{"formula": "rhombohedral Ba3Be3As2PH3", "sg": "R3, rhombohedral", "xc": "HSE06", "cell volume per atom [Å3/atom]": 17.9}
{"formula": "tetragonal IrNi2Si6", "sg": "I4/mmm, tetragonal", "xc": "MACE-MPA-0 (machine-learned potential)", "cell volume per atom [Å3/atom]": 14.2}
{"formula": "monoclinic VNi2Te6", "sg": "C2/m, monoclinic", "xc": "HSE12s", "total magnetic moment per atom [Bohr magnetons per atom]": 0.22}
{"formula": "Cd2ZnSe3", "sg": "P3m1", "xc": "MACE-MPA-0 (machine-learned potential)", "G_VRH [GPa]": 15.07, "Young's modulus (Voigt–Reuss–Hill average) [GPa]": 40.53, "elastic stiffness coefficient c11 [GPa]": 67.22, "elastic stiffness coefficient c12 [GPa]": 32.12, "elastic stiffness coefficient c13 [GPa]": 28.40, "elastic stiffness coefficient c33 [GPa]": 80.00}
{"formula": "tetragonal HfPtMn", "sg": "I4mm, tetragonal", "xc": "PBEsol+DMFT", "largest persistent d-electron local moment in the paramagnet [μB]": 3.237, "largest instantaneous d-shell moment m_inst [μB]": 3.456}
{"formula": "hexagonal Ga2CuAgO4", "sg": "P-6m2, hexagonal", "xc": "HSE06", "elastic stiffness coefficient c33 [GPa]": 469.2, "elastic stiffness coefficient c44 [GPa]": 19.29, "isotropic Poisson ratio (VRH)": 0.350}
{"formula": "tetragonal NpCo2Si2", "sg": "I4/mmm, tetragonal", "xc": "optB86b-vdW+SOC", "remark": "not the ground state", "total magnetic moment per atom [Bohr magnetons per atom]": 0.65}
{"formula": "tetragonal CoPt2Ni3Si6", "sg": "P4mm, tetragonal", "case": "+1% uniaxial deformation along [110], cell otherwise fixed", "xc": "LAK", "calculated energy band gap [eV]": 0.00}
{"formula": "tetragonal Co2IrNi3Ga2", "sg": "P-4m2, tetragonal", "xc": "SevenNet-l3i5 (machine-learned potential)", "G_VRH [GPa]": 57.95, "Young's modulus (Voigt–Reuss–Hill average) [GPa]": 157.5, "elastic stiffness coefficient c11 [GPa]": 219.8, "elastic stiffness coefficient c12 [GPa]": 161.6, "elastic stiffness coefficient c13 [GPa]": 168.9, "elastic stiffness coefficient c33 [GPa]": 234.0}
{"formula": "tetragonal LuCuBi2", "sg": "P4/nmm, tetragonal", "case": "keeping the LuCuSb2 lattice", "xc": "AM05", "density of states N(E) averaged over approximately EF ± 0.2 eV [states/eV per atom]": 0.253}
{"formula": "trigonal Mn3Co5Pd2", "sg": "P3m1, trigonal", "xc": "PET-OMat-S (machine-learned potential)", "remark": "without LO-TO splitting", "highest optical phonon frequency at Γ [cm⁻¹]": 277}
{"formula": "Nb2C", "sg": "Pnma", "xc": "r2SCAN", "enthalpy of formation [eV/atom]": -0.64, "measured": "Nb2C (α, orthorhombic): formation enthalpy = -191.5 kJ/mol"}
{"formula": "tetragonal BeZn4Te5", "sg": "I-4, tetragonal", "xc": "HSE06", "calculated energy band gap [eV]": 2.75}
{"formula": "tetragonal SmMnGa", "sg": "P4/nmm, tetragonal", "xc": "PBEsol", "enthalpy of formation [eV/atom]": -0.18}
{"formula": "rhombohedral SrZnGe2O6", "sg": "R-3, rhombohedral", "xc": "WC", "average electron effective mass [m_e]": 0.36}
{"formula": "orthorhombic TiTaRu3Al3", "sg": "Pmm2, orthorhombic", "xc": "HSE06", "density of states N(E) averaged over approximately EF ± 0.2 eV [states/eV per atom]": 0.364}
{"formula": "Nb4Mo", "sg": "R-3m", "xc": "PET-OMat-S (machine-learned potential)", "incompressibility [GPa]": 185}
{"formula": "V5C4N", "sg": "R-3m", "case": "on the lattice of Nb5C4N", "xc": "PBEsol", "density of states N(E) averaged over approximately EF ± 0.2 eV [states/eV per atom]": 0.733, "degree of spin polarisation around EF [%]": 12.52, "largest local magnetic moment (spin contribution) [μB]": 0.413}
{"formula": "tetragonal Pd4Ag2MgZn", "sg": "P4/mmm, tetragonal", "xc": "PET-MAD-S 1.6 (machine-learned potential)", "cell volume per atom [Å3/atom]": 15.4}
{"formula": "Pd2NiSn", "sg": "P4/nmm", "xc": "r2SCAN", "density of states N(E) averaged over approximately EF ± 0.2 eV [states/eV per atom]": 0.406, "G_VRH [GPa]": 45.41, "Young's modulus (Voigt–Reuss–Hill average) [GPa]": 125.2, "elastic stiffness coefficient c11 [GPa]": 220.4, "elastic stiffness coefficient c12 [GPa]": 137.6, "elastic stiffness coefficient c13 [GPa]": 159.3}
{"formula": "tetragonal Mn5Fe4Pd", "sg": "P4/mmm, tetragonal", "xc": "WC", "density of states N(E) averaged over approximately EF ± 0.2 eV [states/eV per atom]": 1.085, "degree of spin polarisation around EF [%]": 47.32, "largest local magnetic moment (spin contribution) [μB]": 2.956}
{"formula": "monoclinic K2PdHg2Cl8", "sg": "C2/m, monoclinic", "case": "+1.5% isotropic strain within the (100) plane", "xc": "r2SCAN", "remark": "doubtful", "hole conductivity effective mass (directional harmonic mean) [m_e]": 4.456}
{"formula": "trigonal CuPdAu7", "sg": "P-31m, trigonal", "xc": "PBEsol", "cell volume per atom [Å3/atom]": 16.4}
{"formula": "trigonal CdZn2O3", "sg": "P3m1, trigonal", "case": "+1.5% isotropic strain within the (10-10) plane", "xc": "r2SCAN", "cell volume per atom [Å3/atom]": 13.4}